First-principles data

| Formula | Symmetry | Theory | Distance to the convex hull [meV per atom] | Cohesive energy (E_coh) [eV per atom] | Crystal density [g/cm3] |
|---|---|---|---|---|---|
| K2AgAlH6 | I4/mmm | r2SCAN | 63 | 2.41 | 2.90 |
| rhombohedral Na6OBr4 | R-3c, #167 | r2SCAN | 34 | 2.99 | 3.02 |